Simulation summary

FePd4 [I4/m] was studied in DFT (LDA), where its total magnetic moment per atom equals 0.9 Bohr magnetons per atom.
Within r2SCAN+rVV10, the (100) Cs2MnF2Cl4 surface [I4/mmm] (6.9-Å-thick slab) is found to have a total magnetic moment per atom of 0.3 Bohr magnetons per atom.
Within DFT-PBEsol, Sr3LaRuZnO8 [Amm2] is found to have a total magnetic moment per atom of 0.2 Bohr magnetons per atom.
Within HISS, an isolated sheet of CrPd2O6 [C2/m] (3L) is found to have a total magnetic moment per atom of 0.2 Bohr magnetons per atom.
RuCo2Ni3Al6 [P2/m] was studied in DFT-PBEsol, where its total magnetic moment per atom equals 0.0 Bohr magnetons per atom.
MgEr2 [I4/mmm] was studied in DFT-HSE06, where its total magnetic moment per atom equals 1.7 Bohr magnetons per atom.
Within WC, BaSrLa2V2O8 [Amm2] is found to have a total magnetic moment per atom of 0.3 Bohr magnetons per atom.
Within DFT-r2SCAN, KRbCoF6 [F-43m] is found to have a total magnetic moment per atom of 0.6 Bohr magnetons per atom.
Within DFT-r2SCAN, Tm2Pd2In [P4/mbm] is found to have a total magnetic moment per atom of 0.7 Bohr magnetons per atom.
Rh6NiPt [Cmmm] was studied in r2SCAN+rVV10 (remark: doubtful), where its total magnetic moment per atom equals 0.3 Bohr magnetons per atom.
Within DFT-PBEsol, a (0001) slab of elemental iron (t ≈ 8 Å, outermost Fe atoms replaced with Ni) is found to have a total magnetic moment per atom of 1.5 Bohr magnetons per atom.
the (001) Pt2Ni8Ga surface [C2/m] (10.9-Å-thick slab) was studied in DFT-r2SCAN, where its total magnetic moment per atom equals 0.6 Bohr magnetons per atom.
the (010) Cr2CoC surface [Pnma] (9.7-Å-thick slab) was studied in DFT (LDA), where its total magnetic moment per atom equals 0.2 Bohr magnetons per atom.
Within BLYP, Mn2Au4Pd3 [C2/m] (remark: not the ground state) is found to have a total magnetic moment per atom of 1.0 Bohr magnetons per atom.
A (100) film of MnAl3 (about 9 Å thick, with Ga for the outermost Al) was studied in HISS, where its total magnetic moment per atom equals 0.7 Bohr magnetons per atom.
Within HSEsol, the (100) surface of SrMnPdAs2 [I-4m2] (4.2 Å film) is found to have a total magnetic moment per atom of 0.7 Bohr magnetons per atom.
the (010) MnAl2 surface [Fddd] (7.9-Å-thick slab) was studied in DFT-HSE06, where its total magnetic moment per atom equals 1.0 Bohr magnetons per atom.
the (10-10) Hf2Mn3Fe surface [P63/mmc] (12.5-Å-thick slab) was studied in DFT-r2SCAN, where its total magnetic moment per atom equals 1.7 Bohr magnetons per atom.
Within BEEF-vdW, the (110) Cr3GaC surface [Cmcm] (10.9-Å-thick slab) (remark: doubtful) is found to have a total magnetic moment per atom of 0.2 Bohr magnetons per atom.
Within vdW-DF-cx, a (10-10) slab of MnNi5 (~7 Å slab cut parallel to {11-20} of the hexagonal parent structure, with Co occupying the outermost Ni sites) is found to have a total magnetic moment per atom of 1.4 Bohr magnetons per atom.
the (0001) hexagonal gadolinium(III) oxide surface (11.7-Å-thick slab) was studied in DFT-r2SCAN, where its total magnetic moment per atom equals 2.8 Bohr magnetons per atom.
Within DFT-PBEsol, MgLu2Ni9 [R3m] (remark: doubtful) is found to have a total magnetic moment per atom of 0.1 Bohr magnetons per atom.
Within DFT-r2SCAN, the (110) FePd2Cu surface [P4/mmm] (3.8-Å-thick slab) is found to have a total magnetic moment per atom of 1.0 Bohr magnetons per atom.
Within optPBE-vdW, the (110) surface of Mn2CoSn [F-43m] (8.4 Å film) (remark: doubtful: the cells may be in different spin or electronic states, so their differences needn't come from the stated change) is found to have a total magnetic moment per atom of 2.0 Bohr magnetons per atom.